r2SCAN+rVV10 predicts that the (0 0 1) face of Ba$_{2}$CuS$_{3}$ (Immm, no. 71) has a work function Φ of 3.09 eV.